DFT results

| compound | case | functional | remark | result |
|---|---|---|---|---|
| Cl-terminated Si(111) with one Cl per top-layer Si atom | etch step (*Si)2SiCl2 + F2(g) → (*Si)SiCl2F + *SiF (F2 breaking the Si-Si back bond; once the site has reacted with 1 Cl2), 1.15 nm² slab cell | HSE06-D3(BJ)//r2SCAN+rVV10 | r2SCAN+rVV10 missed its lab check on barriers; a lower path may exist; a structure isn't fully relaxed; an adsorbed atom starts beneath the surface; includes the strain of a crowded layer; other bonds change too | reverse barrier 7.92 eV |
| β-Si3N4(0001) surface with 6.0 NH2 and 6.0 NH groups per nm² | etch step (*N)2(*NH)SiF + CH2F2(g) → (*N)2SiF2 + *NH(CH2F) (CH2F2 breaking the Si-N back bond (to *NH)), 1.50 nm² slab cell | ωB97M-V//r2SCAN+rVV10 | r2SCAN+rVV10 missed its lab check on barriers; other bonds change too | reverse barrier 1.98 eV |
| (111) surface of platinum carrying 8.4 F per nm² on the terrace | etch step *PtF3 + *F → PtF4(g) (the Pt is an adatom, and takes F from the terrace), 1.07 nm² slab cell | r2SCAN+rVV10 | not checked against measurements; a higher saddle may lie on the way | reverse barrier (from the adsorbed products) 0.76 eV |
| Ru(0001) with 4.0 F per nm² on its terrace | etch step *RuO2F + *F → RuO2F2(g) (the Ru is an adatom, and takes F from the terrace), 1.01 nm² cell | rev-vdW-DF2//r2SCAN+rVV10 | not checked against measurements; a higher saddle may lie on the way; a structure isn't fully relaxed; its electronic state is in doubt; the path was followed in a higher electronic state | reverse barrier (from the adsorbed products) 0.23 eV |
| an O vacancy near the interface of amorphous HfO2 on amorphous In2O3 | 2.0 Å into the amorphous HfO2 from interface 1, total charge +2, reaction: H in the O vacancy + H on a nearby anion → the vacancy + H2 | DFT-r2SCAN | one path at one site in one model; the H2 is bound to the site; the end is hardly a minimum; not checked against measurements | reverse barrier 0.01 eV; reaction energy (final less initial state) 0.87 eV |
| a-SiO2, 1.4 free OH per square nanometre | ligand transfer O* + Hhfac → O-H* + hfac*, which hands hfac to a top Si atom (originally bonded to 4 O), 1.45 nm² slab cell | rev-vdW-DF2//r2SCAN+rVV10 | not checked against measurements; a higher saddle may lie on the way; one patch of a glass that a learned potential made; other bonds change too; the barrier may be largely the molecule's release from another site; the site is in a strained three-membered ring; the surface is metastable, as it has a lower form | reverse barrier 1.24 eV |
| Si dangling bond (backed by two O and one Ge) near the interface of SiO2 on Ge(001) | 1.1 Å into the amorphous SiO2 from interface 2, total charge 0, reaction: Si• + H2O → Si-OH + H | RPBE | one path at one site in one model; the released atom ends up bonded, not free; more than one step, with one saddle converged; not checked against measurements | reverse barrier 0.82 eV |
| a-SiO2/a-InGaZnO4 interface with a nearby oxygen vacancy | 1.2 Å into the amorphous InGaZnO4 from interface 2, total charge +2, reaction: H in the O vacancy + H on a nearby anion → the vacancy + H2 | DFT-r2SCAN | one path at one site in one model; the bonds that change differ from those named; may include a change elsewhere in the stack; not checked against measurements | reverse barrier 0.85 eV |
| Si0.5Ge0.5(100)-(2×1), with one F on each dimer atom | etch step F(g) → F (on its neighbour Ge), with none of the surface's bonds parted (the first reaction of F• near the Ge-Ge back bond of (*Ge)GeF3; once the site has reacted with 2 F2), 1.22 nm² cell | HSE06-D3(BJ)//r2SCAN+rVV10 | this method missed its lab check on barriers; a barrierless path may exist; a lower path may exist; another bond may react more easily; its electronic state is in doubt; one random arrangement of the alloy; semilocal DFT tends to lower or remove radicals' barriers; the etchant has already bound at the start; the product is barely a minimum; the saddle covers only part of the step; the saddle may be that of another motion | reverse barrier 0.03 eV |
| an As dangling bond (backed by one Al, one Ga and one In) near the interface of Al2O3 on As-terminated In0.5Ga0.5As(001) | 1.1 Å into the In0.5Ga0.5As from interface 1, the upper As-terminated (001) face of In0.5Ga0.5As against Al2O3, total charge +1, reaction: As-H → bare As + H in a nearby bond | DFT-r2SCAN | one path at one site in one model; the bonds that change differ from those named; may include a change elsewhere in the stack; not checked against measurements | reverse barrier 0.60 eV |
| (0001) surface of rhenium carrying 1.0 F per nm² on the terrace | etch step *ReO3 + *F → ReO3F(g) (the Re is an adatom, and takes F from the terrace), 1.05 nm² slab cell | RPBE//r2SCAN+rVV10 | not checked against measurements; the product is barely a minimum | reverse barrier (from the adsorbed products) 0.03 eV |
| Ta(110) with 4.9 Cl per nm² on its terrace | etch step *TaCl3 + *Cl → TaCl4(g) (the Ta is an adatom, and takes Cl from the terrace), 1.23 nm² cell | rev-vdW-DF2//r2SCAN+rVV10 | not checked against measurements; a higher saddle may lie on the way; the product is barely a minimum | reverse barrier (from the adsorbed products) 0.01 eV |